DFT results

When Mo(CH2CCH2)(ads) → Mo(ads) + CH2CCH2(ads) on Mo(111) is calculated with harmonic transition-state theory on r²SCAN+rVV10//rev-vdW-DF2 (remark: the same calculation in rev-vdW-DF2 missed its lab check on barriers; the saddle has no imaginary mode on a rigid slab), the lg(k_fwd/s⁻¹) at 200 °C is 4.8, the lg(k_fwd/s⁻¹) at 300 °C is 6.3, the lg(k_fwd/s⁻¹) at 400 °C is 7.4 and the log10 kb (s⁻¹ per site, unit coverages) at 300 °C is 8.7.
We ran HSE06 on a complex of nitrogen at the oxygen position and aluminum at the silicon position in α-quartz silicon(IV) oxide [P3_221] (charge +1, spin 1/2, about C1 symmetry, nucleus: Si with 4 O at 1.59 to 1.65 Å, 4.19 Å from the atom with the most spin) (remark: the isotropic part lacks core polarization) and found that its Fermi-contact hyperfine coupling a for silicon-29 is -4.65 MHz and its anisotropic ²⁹Si hyperfine constant b (A∥ = a + 2b) is -0.60 MHz.